First-principles data

optB86b-vdW run on triclinic Ga8P8Se31S (P1) finished: ρ = 4.15 g cm⁻³, decomposition energy ΔEd (compound minus competing phases) = 19 meV atom⁻¹
PBEsol run on orthorhombic TiIrGe (Ima2) finished: ρ = 11.67 g cm⁻³, decomposition energy ΔEd (compound minus competing phases) = -57 meV atom⁻¹, N(EF) = 0.75 per eV per atom
r2SCAN run on monoclinic H10B2N2 (hydrazine bisborane) (Pc) finished: ρ = 0.94 g cm⁻³, decomposition energy ΔEd (compound minus competing phases) = 54 meV atom⁻¹, cohesive energy Ec = 3.58 eV atom⁻¹
r²SCAN+rVV10 run on rhombohedral TlBiS2 (thallium bismuth sulfide) (R-3m) finished: ρ = 7.41 g cm⁻³, decomposition energy ΔEd (compound minus competing phases) = -21 meV atom⁻¹, cohesive energy Ec = 3.26 eV atom⁻¹
r2SCAN run on cubic Y4Zn3In (Im-3m) finished: ρ = 5.82 g cm⁻³, decomposition energy ΔEd (compound minus competing phases) = 31 meV atom⁻¹, cohesive energy Ec = 3.34 eV atom⁻¹, N(EF) = 0.90 per eV per atom
r2SCAN run on orthorhombic TiAlGe (Cmcm) finished: ρ = 5.20 g cm⁻³, decomposition energy ΔEd (compound minus competing phases) = 46 meV atom⁻¹, cohesive energy Ec = 4.50 eV atom⁻¹, N(EF) = 0.39 per eV per atom
r²SCAN+rVV10 run on hexagonal EuZnGe (P6_3/mmc) finished: ρ = 7.20 g cm⁻³, decomposition energy ΔEd (compound minus competing phases) = -60 meV atom⁻¹, cohesive energy Ec = 3.40 eV atom⁻¹, N(EF) = 0.54 per eV per atom
r2SCAN run on tetragonal Hf4C3N (I4/mmm) finished: ρ = 12.93 g cm⁻³, decomposition energy ΔEd (compound minus competing phases) = -4 meV atom⁻¹, cohesive energy Ec = 7.99 eV atom⁻¹, N(EF) = 0.16 per eV per atom